| Compound | Space group | System | Theory | Remark | Result |
|---|---|---|---|---|---|
| zinc-blende Si0.5Sn0.5 | - | -0.75% isotropic strain within the (111) plane | GLLB-SC | - | calculated electronic band gap 0.94 eV |
| Sr3Mg4Y | P4/mmm | - | PBEsol | - | lowest zone-centre optic mode frequency (negative when imaginary) 55.23 cm-1 |
| NbSeS | R-3m | - | r2SCAN+D3(BJ) | - | volume per atom 21.0 Å^3/atom |
| sodium barium cadmium antimonide (NaBaCdSb) | F-43m | - | LDA | without LO-TO splitting | highest phonon wavenumber at q = 0 (without LO–TO splitting) 128 cm-1 |